Computed values

compound	symmetry	case	expt.	functional	remark	result
Al2SiTe	I-42d	-	-	r2SCAN+rVV10 with the gap of HSE06, with independent particles	-	highest principal long-wave refractive index 3.07; energy of the single oscillator that stands for its dispersion 4.3 eV
TmPtGe2	Immm	compare: mixture	-	DFT (PBEsol)	4f levels left out	volume in PBEsol 18.57 Å³ per atom; formation energy in PBEsol -0.884 eV per atom
BaSr4O5	R-3m	-	-	r2SCANh	-	electronic permittivity 3.47; lowest optical vibration at Γ 56 cm⁻¹; highest vibration at Γ, with the longitudinal shift 466 cm⁻¹
YNi5B2	Immm	-	-	r2SCAN, with independent particles	-	film's extinction coefficient k at 365 nm 2.71; film's refractive index n at 365 nm 1.83
FeCoB2	P21/m	double counting: fixed, bands: r2scan, kelvin: 600	-	r2SCAN+DMFT at 600 K with a fixed double counting	with mostly assumed scattering	paramagnet's electronic thermal conductivity at 600 K by DMFT 10.5 W/(m K)
MoTcB	Cmcm	-	-	G₀W₀@r2SCAN	-	lifetime of electrons at 2 eV by G0W0 4.9 fs; inelastic mean free path of electrons at 2 eV by G0W0 1.77 nm; inelastic mean free path of electrons at 5 eV by G0W0 1.0 nm; lifetime of holes at 2 eV by G0W0 7.9 fs; inelastic mean free path of holes at 2 eV by G0W0 3.8 nm
Cd2GeO4	R-3	-	-	r2SCAN with independent particles and HSE06's gap, at 589 nm	-	birefringence at 589 nm, if that lies below the direct gap 0.029; refractive index at 589 nm, if that lies below the direct gap 1.84
HfCu4Be	R3m	-	-	DFT (r2SCAN)	-	bulk modulus 161 GPa
Ba3Mo2O9	R-3c	-	-	phonons at Γ and the response to a field (r2SCAN)	-	static permittivity, as AMSET was given it 17.7; polar phonon's effective energy 42 meV
PdGeS	Pca21	-	-	DFT (r2SCAN)	-	bulk modulus 118 GPa
CdAlSbTe	R3m	-	-	Boltzmann equation in r2SCAN+rVV10	-	share of the lattice thermal conductivity that is tunnelling between modes at 300 K by the Boltzmann equation in r2SCAN 0.47 %; ratio of the best direction's lattice thermal conductivity to the worst's at 300 K by the Boltzmann equation in r2SCAN 1.40; lattice thermal conductivity in its worst direction at 300 K by the Boltzmann equation in r2SCAN 6.47 W/(m K); mean width of the phonons, as a share of their frequency, at 300 K by the Boltzmann equation in r2SCAN 1.01 %; mean lattice thermal conductivity in r2SCAN with dispersion forces at 300 K 8.18 W/(m K)
BiAlTeCl4(100)	I-4	-	-	r2SCAN+rVV10	-	surface energy 0.2 J/m²
Co3O2(BO3)	Pbam	-	-	r2SCAN+U	-	density 5.36 g/cm³; energy above competing phases 27 meV/atom
Rh3In2S2	R-3m	-	-	G₀W₀@r2SCAN	-	lifetime of electrons at 2 eV by G0W0 5.2 fs; inelastic mean free path of electrons at 2 eV by G0W0 2.3 nm; inelastic mean free path of electrons at 5 eV by G0W0 1.29 nm; lifetime of holes at 2 eV by G0W0 3.1 fs; inelastic mean free path of holes at 2 eV by G0W0 0.7 nm
MgZnGa2	Pnma	-	-	anisotropic Eliashberg theory in r2SCAN	-	superconducting temperature by anisotropic Eliashberg theory in r2SCAN 0.8 K
EuCd2I6	R-3m	-	-	r2SCAN+rVV10	-	formation energy -1.1 eV per atom
SiTe(110)	Pnma	-	-	r2SCAN+rVV10	-	ionization energy 5.2 eV
Rb4BaF5	I4/m	-	-	DFT (r2SCAN)	-	formation energy -2.9 eV per atom
RaP8	P-1	-	-	hybrid DFT (HSE06)	-	computed band gap 1.5 eV
Sc3Te4	I-43d	-	-	DFT (r2SCAN)	-	density 5.75 g/cm³; energy above competing phases 256 meV/atom; cohesive energy 4.21 eV/atom; states at Fermi level 0.74 per eV per atom
Sc3Bi2Se	Fddd	-	-	DFT (r2SCAN)	-	density 7.05 g/cm³; energy above competing phases 47 meV/atom; cohesive energy 4.32 eV/atom; states at Fermi level 0.44 per eV per atom
Ag2CdSnTe4	I-42m	-	-	r2SCAN+rVV10	-	lattice thermal conductivity along a at 300 K by the Boltzmann equation in r2SCAN 1.00 W/(m K); lattice thermal conductivity along b at 300 K by the Boltzmann equation in r2SCAN 1.00 W/(m K); lattice thermal conductivity along c at 300 K by the Boltzmann equation in r2SCAN 0.83 W/(m K); free path beyond which half of the heat is carried at 300 K by the Boltzmann equation in r2SCAN 18.2 nm; mean lattice thermal conductivity with one isotope of each element at 300 K by the Boltzmann equation in r2SCAN 0.95 W/(m K); share of the heat-carrying phonons' scattering that is by four-phonon collisions at 300 K by the Boltzmann equation in r2SCAN 35.7 %
Cd2ZnO3(101)	Imm2	-	-	DFT (r2SCAN)	-	surface energy 1.2 J/m²
ZnAl2GeN4	I-42m	temperature: 300	-	Boltzmann equation in the hybrid HSE06	-	mean lattice thermal conductivity at 300 K by the Boltzmann equation in HSE06 80.77 W/(m K); lattice thermal conductivity in its worst direction at 300 K by the Boltzmann equation in HSE06 75.38 W/(m K); ratio of the best direction's lattice thermal conductivity to the worst's at 300 K by the Boltzmann equation in HSE06 1.11; mean width of the phonons, as a share of their frequency, at 300 K by the Boltzmann equation in HSE06 0.43 %; share of the lattice thermal conductivity that is tunnelling between modes at 300 K by the Boltzmann equation in HSE06 0.20 %
CuSbS2	Pnma	-	-	r2SCAN+rVV10	-	lattice thermal conductivity in its best direction at 300 K by the Boltzmann equation in r2SCAN 4.81 W/(m K)
Y4Ir7Si6	Im-3m	-	-	DFT (r2SCAN)	-	spin polarisation of the current, negative for the minority spin 0.00 %; lowest plasma frequency of any direction 2.61 eV; highest plasma frequency of any direction 2.61 eV; resistivity times mean free path 26.0 10⁻¹⁶ Ω m²; resistivity times mean free path, along the best axis 26.0 10⁻¹⁶ Ω m²; resistivity times mean free path, along the worst axis 26.0 10⁻¹⁶ Ω m²
Nb3B2(201)	P4/mbm	-	Nb3B2 (P4/mbm): work function = 3.37 eV (298 K)	DFT (r2SCAN)	-	work function 4.2 eV
YPb2	Cmcm	-	-	DFT (r2SCAN)	-	density 9.77 g/cm³; energy above competing phases -11 meV/atom; cohesive energy 3.76 eV/atom; states at Fermi level 0.45 per eV per atom
CaPt2Au4	I4/mmm	-	-	DFT (r2SCAN)	-	density 15.58 g/cm³; energy above competing phases 39 meV/atom; cohesive energy 4.28 eV/atom; states at Fermi level 0.38 per eV per atom
BaSi2O5	C2/c	-	-	r2SCAN, averaged at 300 K, over all directions	-	mean hole mass 11.15 mₑ
Mo2BC	Cmcm	-	density = 8.74 g/cm³ (from unit cell)	DFT (r2SCAN)	-	density 8.63 g/cm³; energy above competing phases 63 meV/atom; cohesive energy 6.55 eV/atom; states at Fermi level 0.36 per eV per atom
LiSn4Se5	I4/m	-	-	r2SCAN+rVV10, for the best-conducting or the mean polarisation	-	energy of the lowest plasmon for the best-conducting or the mean polarisation 1.06 eV